DFT results

Within DFT (r2SCAN), Zr<sub>2</sub>Co<sub>21</sub>B<sub>6</sub> (space group Fm-3m) is found to have an absorptive part of the interband relative permittivity at 0.5 eV of 86, an absorptive part of the interband relative permittivity at 0.75 eV of 46, an absorptive part of the interband relative permittivity at 1 eV of 34, an absorptive part of the interband relative permittivity at 1.25 eV of 34, an absorptive part of the interband relative permittivity at 1.5 eV of 31 and an absorptive part of the interband relative permittivity at 2 eV of 28.

Zr<sub>2</sub>CSb (space group P6<sub>3</sub>/mmc) was studied in DFT (r2SCAN), where its absorptive part of the interband relative permittivity at 0.5 eV equals 36, its absorptive part of the interband relative permittivity at 0.75 eV equals 35, its absorptive part of the interband relative permittivity at 1 eV equals 27, its absorptive part of the interband relative permittivity at 1.25 eV equals 24, its absorptive part of the interband relative permittivity at 1.5 eV equals 25 and its absorptive part of the interband relative permittivity at 2 eV equals 16.

Within DFT (r2SCAN), BaLaAgSi<sub>3</sub> (space group Fmmm) is found to have an absorptive part of the interband relative permittivity at 0.5 eV of 26, an absorptive part of the interband relative permittivity at 0.75 eV of 19, an absorptive part of the interband relative permittivity at 1 eV of 13, an absorptive part of the interband relative permittivity at 1.25 eV of 17, an absorptive part of the interband relative permittivity at 1.5 eV of 12 and an absorptive part of the interband relative permittivity at 2 eV of 15.

Y<sub>3</sub>Mg<sub>3</sub>CuSn<sub>2</sub> (space group P-62m) was studied in DFT (r2SCAN), where its absorptive part of the interband relative permittivity at 0.5 eV equals 24, its absorptive part of the interband relative permittivity at 0.75 eV equals 31, its absorptive part of the interband relative permittivity at 1 eV equals 27, its absorptive part of the interband relative permittivity at 1.25 eV equals 28, its absorptive part of the interband relative permittivity at 1.5 eV equals 25 and its absorptive part of the interband relative permittivity at 2 eV equals 23.

Within DFT (r2SCAN), La<sub>6</sub>CoRhPt<sub>2</sub> (space group R3) is found to have an absorptive part of the interband relative permittivity at 3 eV of 11 and an absorptive part of the interband relative permittivity at 5 eV of 7.9.

Within r2SCAN+rVV10, USb (space group Pm-3m) is found to have an absorptive part of the interband relative permittivity at 3 eV of 16 and an absorptive part of the interband relative permittivity at 5 eV of 13.

NpIr<sub>2</sub>B<sub>2</sub>C (space group I4/mmm) was studied in DFT (r2SCAN), where its absorptive part of the interband relative permittivity at 0.5 eV equals 23, its absorptive part of the interband relative permittivity at 0.75 eV equals 23, its absorptive part of the interband relative permittivity at 1 eV equals 26, its absorptive part of the interband relative permittivity at 1.25 eV equals 26, its absorptive part of the interband relative permittivity at 1.5 eV equals 25 and its absorptive part of the interband relative permittivity at 2 eV equals 18.

Ta<sub>10</sub>Nb (space group C2/m) was studied in DFT (r2SCAN), where its absorptive part of the interband relative permittivity at 0.5 eV equals 17, its absorptive part of the interband relative permittivity at 0.75 eV equals 7.2, its absorptive part of the interband relative permittivity at 1 eV equals 6.5, its absorptive part of the interband relative permittivity at 1.25 eV equals 7.4, its absorptive part of the interband relative permittivity at 1.5 eV equals 7.3 and its absorptive part of the interband relative permittivity at 2 eV equals 6.0.